| compound | space group | case | theory | remark | result |
|---|---|---|---|---|---|
| InCdScO4 (11-20) surface | R3m | 5.2 Å thick film | GGA-PBE | - | mean distance to the nearest neighbour 2.062 Å; distance between the film's outermost nuclei 3.878 Å; shortest distance between two atoms 1.900 Å |
| Bi3SbTe6 | Pm | two-dimensional structure, 2-layer-thick film | HSE06@PBE | - | calculated smallest direct gap 0.804 eV |
| HgCd3SeS3 | Pm | - | r²SCAN | doubtful: it includes the strain energy of another functional's geometry | formation energy -0.63 eV per atom |
| SrIn2 | P63/mmc | (10-10) surface, 8.7 Å film | RPBE+D3 | - | calculated band gap 0.00 eV |
| Nb2TaC3 | Immm | - | r²SCAN | - | density of states within about 0.2 eV of the Fermi level 0.322 states/eV per atom |
| Cd2Zn5O7 | R3m | N substituting for O (site 5 of 7), 4.76% N | GGA-PBE | - | lattice constant a 3.341 Å; lattice constant c 58.52 Å; mean distance from the doped site to its 4 nearest neighbours 1.968 Å; change in volume per atom -0.173 % |
| zinc blende GeC | F-43m | - | GGA-PBEsol | doubtful: it includes the strain energy of another functional's geometry | energy of mixing from C and Ge in the Fd-3m structure 466.8 meV/atom |
| Al4GaP5 (100) surface | I-4 | 4.3 Å thick film | MS2 | - | ionization energy 5.95 eV |
| Al2CuMg (001) surface | Cmcm | 14.1 Å thick film | BLYP | - | density of states within about 0.2 eV of the Fermi level 0.371 states/eV per atom |
| FeLaBi2O6 | R3 | - | WC | - | largest spin moment on one atom 3.687 μB |
| Sc2O3 (0001) surface | P-3m1 | 16.7 Å thick film | GGA-PBEsol | - | electron affinity 3.26 eV |
| 2H-WS2 | - | two-dimensional structure, thickness 1 layer | r²SCAN | doubtful: it includes the strain energy of another functional's geometry | formation energy -0.89 eV per atom |
| CdCsBr3 (10-10) surface | P6_3/mmc | 6.6 Å thick film | r²SCAN | - | mean distance to the nearest neighbour 2.958 Å; distance between the film's outermost nuclei 4.364 Å; shortest distance between two atoms 2.761 Å |
| NaGaSe2 | I4/mcm | (101) surface, 9.9 Å film | optB88-vdW | doubtful: it includes the strain energy of another functional's geometry | surface energy 0.59 J/m² |
| B3P2N | Cmc2_1 | - | r²SCAN | - | electron effective mass 0.36 electron masses |
| ZrHfSr2O6 | I4/m | - | MACE-MPA-0 (machine-learned potential) | - | volume 14.2 Å³ per atom |
| half-Heusler ZnNiSb (110) surface | - | 8.3 Å thick film | GGA-PBEsol | - | mean distance to the nearest neighbour 2.466 Å; distance between the film's outermost nuclei 6.508 Å; shortest distance between two atoms 2.389 Å |
| cubic SnMg2 | - | V_Mg^0 center, magnesium-rich, 24 atoms/cell | r²SCAN+SOC | doubtful: it includes the strain energy of another functional's geometry | formation energy 1.38 eV |
| HfZrC2 | P-6m2 | (11-20) surface, 5.0 Å film | r²SCAN | - | work function 3.42 eV |
| MoW2Si6 | C222 | Si_Mo^0 center, 36-site supercell | GGA-PBE | - | mean outward shift of the defect site's first shell of neighbours -0.012 Å; largest shift of a host atom 0.050 Å |
| Si-XII (10-11) surface | - | 19.8 Å layer with hydrogen surface passivation | LAK | - | electron affinity 3.82 eV |
| GeSi5 | P3m1 | - | GGA-PBE | - | formation energy 0.01 eV per atom |
| PtCoGeSi (001) surface | P2_1 | 11.0 Å thick film | LDA | doubtful: it includes the strain energy of another functional's geometry | surface energy 1.17 J/m² |
| Ni2FeTi2Zr (010) surface | P2_1/m | 8.2 Å thick film | GGA-PBE | doubtful | density of states within about 0.2 eV of the Fermi level 0.804 states/eV per atom |
| delafossite InAgO2 (11-20) surface | R-3m | 4.9 Å thick film | HSEsol | - | ionization energy 5.81 eV |
| MoWN2 (100) surface | Imm2 | 8.5 Å thick film | SevenNet-l3i5 (machine-learned potential) | - | surface energy 1.64 J/m² |
| NiCoGeSi | P2_1/m | - | GGA-PBE | doubtful: it includes the strain energy of another functional's geometry | formation energy -0.31 eV per atom |
| LiYS2 | R-3m | neutral Li vacancy, 28-atom cell, from the pure elements | r²SCAN | doubtful: it includes the strain energy of another functional's geometry | formation energy 3.87 eV |
| NaC | I41/acd | (110) surface, 11.8 Å film | r²SCAN | - | electron affinity 1.65 eV |
| GeSi5N8 | I-4 | V_Si^0 center (site 2 of 2), 28-site supercell | LDA | - | calculated widest gap near the Fermi level 2.810 eV; calculated gap between filled and empty levels 0.000 eV |
| Nb | - | thin (001)-oriented layer, thickness t ≈ 10 Å | GGA-PBEsol | - | density of states within about 0.2 eV of the Fermi level 1.034 states/eV per atom |
| NiRb2F6 (110) surface | Fm-3m | 8.9 Å thick film | PET-OMAD-S (machine-learned potential) | - | surface energy 0.17 J/m² |